With PET-OMAD-S (machine-learned potential), we obtain for PbLaO2Br [I4mm] a compression modulus of 37 GPa.
Calculations on orthorhombic Sn$_3$Co$_6$TiZr$_2$ [Immm, #71] with PET-OMat-S (machine-learned potential) yield a compression modulus of 144 GPa.
With rVV10, we obtain for trigonal PtZr$_2$S$_6$ [P$\bar{3}$m1, #164] a compression modulus of 43 GPa.
Calculations on cubic Fe$_2$SrBaO$_6$ [Fm$\bar{3}$m, #225] with GGA-PBEsol yield a compression modulus of 164 GPa.
With MACE-MPA-0 (machine-learned potential), we obtain for orthorhombic AlLa$_2$Si [Amm2, #38] a compression modulus of 48 GPa.
Calculations on monoclinic Sn$_5$CaTe$_6$ [C2/m, #12] with GGA-PBEsol yield a compression modulus of 46 GPa.
With SevenNet-0 (machine-learned potential), we obtain for hexagonal CdBaOSe [P6$_3$mc, #186] a compression modulus of 48 GPa.
With PET-OMat-S+D3(BJ) (machine-learned potential), we obtain for KNa2TlBrCl3 [Pm] a compression modulus of 22 GPa.
Calculations on cubic Sr$_3$SiO$_5$ [P$\bar{4}$3m, #215] with GGA-PBEsol yield a compression modulus of 95 GPa.
Calculations on cubic Sr$_3$NF$_3$ [Pm$\bar{3}$m, #221] with PET-MAD-S 1.6 (machine-learned potential) yield a compression modulus of 66 GPa.
With MACE-MPA-0 (machine-learned potential), we obtain for CaNiSi2 [P63/mmc] a compression modulus of 92 GPa.
Calculations on Ba3AlO [Pm-3m] with GGA-PBEsol yield a compression modulus of 37 GPa.
With PET-MAD-S 1.6 (machine-learned potential), we obtain for monoclinic Ca$_5$SeS$_3$Te [Cm, #8] a compression modulus of 52 GPa.
With rVV10, we obtain for ZrSnS2Se2 [P-3m1] a compression modulus of 37 GPa.
With HSE, we obtain for tetragonal Be$_5$Se$_2$Te$_3$ [I$\bar{4}$m2, #119] a compression modulus of 68 GPa.
With GGA-PBEsol, we obtain for orthorhombic AlGa$_2$InSb$_4$ [Pmm2, #25] a compression modulus of 50 GPa.